Computed values

## CsYS2O8 (P-3m1)
r2SCAN+D3(BJ)-ATM results
lowest zone-center optical phonon frequency (negative if imaginary): -64.06 1/cm
mean high-frequency relative permittivity: 2.340
orientationally averaged refractive index in the long-wavelength limit: 1.530
extraordinary minus ordinary refractive index: -0.016

## triclinic Cd4Zn2Se2Te3S (P1)
PBEsol results
lowest zone-center optical phonon frequency (negative if imaginary): 33.99 1/cm

## FrK3Br4 (Cmmm)
PBEsol results
lowest zone-center optical phonon frequency (negative if imaginary): 30.79 1/cm
mean high-frequency relative permittivity: 2.672
orientationally averaged refractive index in the long-wavelength limit: 1.635

## WZ InAs
PET-MAD-S 1.6+D3(BJ) (machine-learned potential) results
lowest zone-center optical phonon frequency (negative if imaginary): 46.88 1/cm

## rhombohedral cadmium tin arsenide (CdSn2As2) (R-3m)
r2SCAN results
lowest zone-center optical phonon frequency (negative if imaginary): 61.76 1/cm

## cubic TiNbMoRu intermetallic (F-43m)
r2SCAN results
lowest zone-center optical phonon frequency (negative if imaginary): 199.6 1/cm

## rhombohedral beryllium cadmium zinc telluride (Be2Cd2ZnTe5) (R3m)
PET-OMat-S+D3(BJ) (machine-learned potential) results
lowest zone-center optical phonon frequency (negative if imaginary): 24.12 1/cm

## rhombohedral rubidium copper phosphide (RbCu4P3) (R-3m)
PBEsol results
lowest zone-center optical phonon frequency (negative if imaginary): 62.56 1/cm

## monoclinic sodium lead hydride (NaPbH) (P21/m)
AM05 results
lowest zone-center optical phonon frequency (negative if imaginary): 59.89 1/cm

## tetragonal tin carbide (SnC) (P42/mnm), under uniaxial strain of +0.5% in the [001] direction
PBEsol results
lowest zone-center optical phonon frequency (negative if imaginary): 45.76 1/cm

## tetragonal zirconium cobalt arsenide (ZrCo2As2) (I4/mmm)
r2SCAN results
lowest zone-center optical phonon frequency (negative if imaginary): 114.2 1/cm

## PtGeSi (P-62m)
PBEsol results
lowest zone-center optical phonon frequency (negative if imaginary): -85.64 1/cm

## monoclinic cesium strontium magnesium sulfide (Cs2SrMg2S4) (C2/m), (001) biaxial strain, ε∥ = +1.6%, ε⊥ = 0
r2SCAN results
lowest zone-center optical phonon frequency (negative if imaginary): 35.81 1/cm

## rhombohedral potassium gold selenide (K3AuSe2) (R-3c)
r2SCAN results
lowest zone-center optical phonon frequency (negative if imaginary): 47.48 1/cm
mean high-frequency relative permittivity: 3.548
orientationally averaged refractive index in the long-wavelength limit: 1.884
extraordinary minus ordinary refractive index: 0.378

## trigonal indium aluminum arsenide (In5AlAs6) (P3m1), under uniaxial strain of -1.5% in the [1-100] direction
PET-MAD-S 1.6+D3(BJ) (machine-learned potential) results
lowest zone-center optical phonon frequency (negative if imaginary): 28.65 1/cm

## rhombohedral lutetium rhodium fluoride (LuRhF6) (R-3)
PET-OMat-S (machine-learned potential) results
lowest zone-center optical phonon frequency (negative if imaginary): 88.06 1/cm

## InCu (P63/mmc), at 10 GPa
r2SCAN results
lowest zone-center optical phonon frequency (negative if imaginary): 124.8 1/cm

## hexagonal SrMgGa4 intermetallic (P-6m2)
HISS results
lowest zone-center optical phonon frequency (negative if imaginary): 84.82 1/cm

## hexagonal lithium barium antimonide (LiBaSb) (P-6m2)
PBEsol results
lowest zone-center optical phonon frequency (negative if imaginary): 75.28 1/cm

## cubic YRhPtZn intermetallic (F-43m)
HSE06 results
lowest zone-center optical phonon frequency (negative if imaginary): 112.9 1/cm

## trigonal Sn3S2Se4 (P-3m1), +3% (0001) biaxial strain
PET-OMAD-S+D3(BJ) (machine-learned potential) results
remark: doubtful: it relaxed to a cell whose proportions differ from the given one's by over 8%
lowest zone-center optical phonon frequency (negative if imaginary): 35.36 1/cm

## PRhF6 (R-3)
SevenNet-0 (machine-learned potential) results
lowest zone-center optical phonon frequency (negative if imaginary): 96.60 1/cm

## trigonal beryllium cadmium zinc selenide (Be2CdZn3Se6) (P3m1)
r2SCAN results
lowest zone-center optical phonon frequency (negative if imaginary): 30.99 1/cm
mean high-frequency relative permittivity: 6.081
orientationally averaged refractive index in the long-wavelength limit: 2.466

## SrPt2SiAl (I-4m2)
HSE06 results
lowest zone-center optical phonon frequency (negative if imaginary): 96.02 1/cm